compound & system & functional & remark & result \\
\hline
a-SiO$_{2}$ slab with 4.1 surface OH per nm² & reaction O-H* + EtI → O-C2H5* + HI (EtI = iodoethane), surface cell area 1.45 nm², p = 10 Pa & transition-state theory on r2SCAN+rVV10 & not checked against measurements; one patch of a glass that a learned potential made; the slab has a lower form & Arrhenius activation energy for desorption of the gaseous product at 250 °C 0.45 eV; log10 of the pre-exponential factor for product desorption in s⁻¹ at 250 °C 15.4; lg(k$_{des}$/s⁻¹) for gaseous product desorption, T = 250 °C 11.0 \\
a-Ta$_{2}$O$_{5}$ slab with 4.7 surface OH per nm² & reaction C4H12NOSi* + H2O → C4H13NOSi + OH* at a full inhibitor layer of bis(dimethylamino)dimethylsilane (bound by SiMe2(NMe2)2 + H* → SiC4H12N* + C2H7N; 3.1 per nm²), surface cell area 1.27 nm², p = 10 Pa & transition-state theory on optB88-vdW//r2SCAN+rVV10 & r2SCAN+rVV10 missed its lab check on layers' densities and losses; one patch of a glass that a learned potential made; the slab has a lower form & Arrhenius activation energy for desorption of the gaseous product at 250 °C 0.75 eV; lg(k$_{des}$/s⁻¹) for gaseous product desorption, T = 250 °C 10.9 \\